First-principles data

slab model of the orthorhombic Pbcn ZrO2 (110) surface (free-standing, 6 cation layers), indexed with a = 5.0 Å, b = 5.6 Å, c = 5.2 Å, no adsorbates, symmetry imposed; r²SCAN+rVV10 (remark: the same calculation in HSE06 missed its lab check; the Pbcn crystal isn't quite a minimum; keeps its phase only while its symmetry is held; the k-mesh can miss a band edge); ionisation energy (from the bulk band edge, mean of both faces): 6.57 eV
layered hexagonal GaN doped with 16.7 cat% In, held flat, in-plane cell vectors of the wurtzite phase's (0001) plane scaled by +2% biaxial strain, one special quasi-random Ga40In8N48 cell; GGA-PBEsol (remark: not checked against measurements); energy relative to the wurtzite film: 438.1 meV per formula unit
substrate-free ZrO2 film 6 cation layers thick, cut parallel to the (-111) plane of the monoclinic P21/c crystal, bare, outermost cation layer doped with 1 Al on Zr and 1 F on O sites per 44 Å² cell; LDA on r²SCAN+rVV10 geometries (remark: not checked against measurements); solution energy (taking up corundum and HF and giving off monoclinic ZrO2 and H2O): -0.495 eV per Al; change on doping in the vacuum-level step (face near the dopants minus far face): 0.01 eV
Cu diffusion along the coincidence interface of Rh(111) with Al-terminated α-Al2O3(0001), matched at 3:1 surface cells, rotated by 30°, Al2O3 strained by -2.2% and -2.2%; RPBE (remark: the same calculation in r2SCAN missed its lab check; an idealized interface; the cell's two interfaces act on each other across the thin layer); segregation energy from its most stable site in bulk Rh (negative if bound): -0.28 eV
gaseous SiCpH, name: (cyclopentadienyl)hydridosilicon; binary-encounter-Bethe (BEB) theory on G0W0 levels//ωB97X-D3(BJ) (remark: not checked against measurements); total electron-impact ionization cross section at 70 eV: 16.4 Å²; total electron-impact ionization cross section at 100 eV: 15.5 Å²; total electron-impact ionization cross section at 200 eV: 11.9 Å²; total electron-impact ionization cross section at 500 eV: 6.77 Å²; total electron-impact ionization cross section at 1000 eV: 4.06 Å²
Ti2N (P4_2/mnm), antimony diffusion by exchange with a vacancy, substitutional on the Ti site, paired with V_Ti; optB86b-vdW on r²SCAN geometries (remark: the same calculation in r2SCAN missed its lab check; may not be converged with the cell's size); activation energy of diffusion at a fixed vacancy concentration: 0.24 eV
dangling bond on a Ge atom bonded to three O, with H added, near the interface of GeO2 on Ge(111), 5.9 Å deep in a-GeO2, measured from interface 2; HISS (remark: one site in one model; its depth differs with its charge; a lower structure may be missing; not checked against measurements); passivation reaction energy (negative if exothermic) exchanging atoms with H2 molecules (Fermi level at mid-gap of Ge): -1.49 eV
F on Se's site in free-standing monolayer GeSe (puckered); HSE (remark: such sites, shapes and spins missed their lab check); net spin moment (charge -1): 0.0 μB; distance from the F atom to its nearest neighbour, Ge (charge -1): 1.82 Å; Bader charge of the F atom (charge -1): -0.79 e; net spin moment (charge -2): 1 μB; distance from the F atom to its nearest neighbour, Ge (charge -2): 1.81 Å; Bader charge of the F atom (charge -2): -0.79 e
monoclinic HfO2 (P21/c), N on O's site next to Zr on Hf's site, charge 0, spin 1/2, on the O site with 3 Hf at a mean 2.08 Å, about C1 symmetry, nucleus: O with 3 Hf at 2.05 to 2.13 Å, 2.79 Å from the atom with the most spin; HSE (remark: this charge is never the stable one); principal ¹⁷O hyperfine value (smallest in size): -2.30 MHz; principal ¹⁷O hyperfine value (middle in size): -2.51 MHz; principal ¹⁷O hyperfine value (largest in size): -16.1 MHz; core-polarization part of the isotropic ¹⁷O hyperfine coupling: 3.62 MHz
alpha-Al2O3, silver incorporated on the aluminum sublattice (AgAl), charge 0, spin 1, about C3 symmetry, nucleus: Ag with 6 O at 2.04 to 2.13 Å, part of the defect and with the most spin; DD-PBE0 on HSE06 geometries (remark: transition-metal guests' couplings missed their lab check; the orbital term is left out, and may be large); axial ¹⁰⁷Ag hyperfine coupling b (A∥ = a + 2b): 1.67 MHz
[Ce(NO2)(H2O)7]2+ cation in aqueous media, capped square antiprismatic, doublet, ligand bound by 2 O; ligand, in any protonation state: nitrite; ωB97M-V/SMD//B3LYP-D4 with 12 explicit outer waters; total intrinsic atomic orbital charge on the outer waters: 0.51 e
the gas-phase reaction ZrCpCl3 → ZrCl3 + Cp; a collision-limit estimate on ωB97M-V//PBE0-D3(BJ) (remark: not checked against measurements); log10 of an upper bound on the high-pressure rate constant in s⁻¹ (200 °C): -26.0; log10 of an upper bound on the high-pressure rate constant in s⁻¹ (300 °C): -18.1; log10 of an upper bound on the high-pressure rate constant in s⁻¹ (400 °C): -12.5